DFT results

## cubic In2O3, defect pair of the oxygen self-interstitial and the oxygen self-interstitial, charge +1, spin 1/2, about C1 symmetry, nucleus: In with 6 O at 2.08 to 2.23 Å, 3.13 Å from the atom with the most spin
DD-PBE0 on HSE06 geometries results
quadrupole coupling eQVzz/h of ¹¹⁵In: 153 MHz
net spin on the atom (in its Voronoi cell): 0.001 electrons

## monoclinic InGaZnO4 (space group P2/m, no. 10), defect pair of a tin-for-indium substitution and a missing indium atom, Ga and Zn ordered in rows, charge -1, spin 1/2, on the In site with 6 O at a mean 2.19 Å and the In site with 6 O at a mean 2.19 Å, about C1 symmetry, nucleus: In with 6 O at 2.09 to 2.26 Å, 2.23 Å from the atom with the most spin
r²SCAN on HSE06 geometries results
quadrupole coupling eQVzz/h of ¹¹⁵In: 146 MHz
net spin on the atom (in its Voronoi cell): -0.006 electrons